DFT results

r²SCAN run on orthorhombic HgPbSn₄TeSSe₄ [#65] (remark: doubtful: the cell and its end members may not have kept one structure) finished: Pb₂Sn₄TeSSe₄–Hg₂Sn₄TeSSe₄ mixing energy (Cmmm endmembers as reference) = 0.966 meV/atom
r2SCAN+SOC run on monoclinic CaMgCu [#14], substitutional In on the Mg site (In_Mg), 1/8 substitution (remark: doubtful: it includes the strain energy of another functional's geometry) finished: ΔE_sub = -0.8 eV
OFR2 run on orthorhombic MgZrRh [#62], (100) surface plane, 11.1 Å thick (remark: doubtful: it includes the strain energy of another functional's geometry) finished: surface energy = 1.8 J m⁻²
MS0 run on beta-MoB [#63], substitutional Au on the Mo site (Au_Mo), with 7.14% gold finished: mean density of states in a window of roughly ±0.4 eV centred on EF = 0.401 states/eV per atom
r²SCAN run on RhPt4 [R-3m], (10-11) surface, 7.1 Å film finished: mean NN distance = 2.668 Å, separation of the film's two opposite outermost atomic planes = 6.273 Å, shortest interatomic distance = 2.635 Å
r2SCAN+SOC run on hexagonal ZrZn₃ [#194], neutral Zn vacancy (V_Zn), in the zinc-rich limit, using a cell of 24 atoms finished: defect formation enthalpy ΔHf = 1.6 eV
HSE run on Zn6S3SeTe2 [Cm] finished: calculated maximum gap around the Fermi energy = 1.877 eV, calculated electronic gap between occupied and empty levels = 1.877 eV
AM05 run on monoclinic Ga₅Al₃As₆Sb₂ [#6], neutral antisite Al on the Sb sublattice (Al_Sb) (next to 1 Al and 3 Ga), 32-atom supercell, referenced to the pure elements (remark: doubtful: it includes the strain energy of another functional's geometry) finished: defect formation enthalpy ΔHf = 1.8 eV
HSE run on trigonal InSiO₃ [#162], (112̄0) surface plane, 7.1 Å thick finished: calculated Eg (direct) = 3.753 eV
GGA-PBEsol run on Ga5P2AsSb2 [Imm2] finished: volume per atom = 24 Å^3/atom
r²SCAN run on monoclinic CSi₇ [#12], (100) surface plane, 3.7 Å thick finished: mean NN distance = 2.147 Å, separation of the film's two opposite outermost atomic planes = 2.699 Å, shortest interatomic distance = 1.786 Å
HSE run on TiNb2N3 [P-6m2], C substituting for N (next to 6 Nb), 1 in 12 finished: mean density of states in a window of roughly ±0.4 eV centred on EF = 0.386 states/eV per atom
HISS run on TiSnPtS6 [Cm] finished: calculated maximum gap around the Fermi energy = 2.103 eV, calculated electronic gap between occupied and empty levels = 2.103 eV
GGA-PBEsol run on orthorhombic TaPd₂ [#69] (remark: doubtful: it relaxed to a cell whose proportions differ from the given one's by over 8%) finished: mean density of states in a window of roughly ±0.4 eV centred on EF = 0.529 states/eV per atom, Voigt–Reuss–Hill shear modulus = 52.91 GPa, VRH Young's modulus = 147.5 GPa, elastic tensor component C11 = 262.8 GPa, elastic tensor component C12 = 255.9 GPa, elastic tensor component C13 = 164.0 GPa
r²SCAN run on cubic Cs₄HF₃ [#221], substitutional O on the F site (O_F), 1/12 substitution finished: ΔE_sub = 4.1 eV
r2SCAN+SOC run on orthorhombic In₄N₂PSb [#38], substitutional Sn on the Sb site (Sn_Sb), 1/4 substitution finished: mean density of states in a window of roughly ±0.4 eV centred on EF = 0.139 states/eV per atom
optB88-vdW run on orthorhombic TaNbSi [#69] finished: mean density of states in a window of roughly ±0.2 eV centred on EF = 0.634 states/eV per atom
rev-vdW-DF2 run on trigonal HfZrCN [#156] finished: mean density of states in a window of roughly ±0.4 eV centred on EF = 0.235 states/eV per atom
PBEsol+U run on tetragonal LaCrCl₅F [#107] (remark: doubtful) finished: hole eff. mass (directional harmonic avg.) = 1.965 mₑ
GGA-PBEsol run on tetragonal CrIr₄ [#87] finished: volume per atom = 14 Å^3/atom
MACE-MPA-0 (machine-learned potential) run on face-centered cubic Pd, (111) surface plane, 13.4 Å thick finished: surface energy = 1.3 J m⁻²; vs lab value: Pd (fcc, Fm-3m): mean surface energy 2.1 J/m²
r²SCAN run on δ′-SrSiO₃, substitutional H on the O site (H_O) (site 3 of 6), 1/24 substitution finished: total spin moment per cell = 1 μ_B, highest spin magnetic moment among all atomic sites = 0.098 μ_B
HISS run on Ag2In2SiS6 [Cc], neutral S vacancy (site 5 of 6), 44-atom cell finished: calculated maximum gap around the Fermi energy = 2.861 eV, calculated electronic gap between occupied and empty levels = 2.861 eV; vs lab value: undoped Ag2In2SiS6 (monoclinic, Cc): band gap 2.41 eV
GGA-PBEsol run on trigonal Mg₇In₂Ga [#156], neutral Ga vacancy (V_Ga), 70-atom supercell, referenced to the pure elements finished: defect formation enthalpy ΔHf = 1.0 eV
BEEF-vdW run on monoclinic MgRuO₄ [#13], (001) surface plane, 7.6 Å thick finished: mean density of states in a window of roughly ±0.2 eV centred on EF = 0.581 states/eV per atom
r²SCAN run on MnNi₃Ga, film with its surfaces parallel to the (110) planes, thickness ≈ 8 Å, indices referred to the ordered cell, Pt substituted for the outermost Ni (remark: doubtful: the cells may differ in a second way, such as a distortion that only some of them made, so their differences needn't come from the stated change) finished: net magnetization = 1.0 μB per atom
EAM (force field) run on monoclinic Ag₄CuNi₄ [#12] finished: volume per atom = 14 Å^3/atom
PET-OMAD-S (machine-learned potential) run on Y2GaTe [R-3m], (10-10) surface, 9.3 Å film finished: surface energy = 0.9 J m⁻²
GGA-PBEsol run on monoclinic Hf₅TiC₂N₄ [#12] finished: mean density of states in a window of roughly ±0.4 eV centred on EF = 0.277 states/eV per atom
MACE-MPA-0 (machine-learned potential) run on YbAu4 [C2/m], Cd substituting for Au, 1 in 24 finished: ΔE_sub = 0.0 eV
HISS run on rhombohedral IrCo₂NiGa₄ [#166], (112̄0) surface plane, 6.2 Å thick finished: net magnetization = 0.4 μB per atom
mBEEF run on monoclinic K₂PbSn₂Se₄ [#12] finished: ΔEf = -0.8 eV per atom